Computed values

Formula; System; Functional; Remark; Oxygen-17 quadrupolar coupling C_Q [MHz]; Quadrupolar asymmetry
amorphous InGaZnO₄ cooled from the melt at 270 K/ps; O atom (bonded to 2 In and 1 Zn at 1.95 to 2.13 Å), defect-free, quenched sample 5; r²SCAN; "such values missed their lab check; a learned potential made the glass"; 5.26; 0.30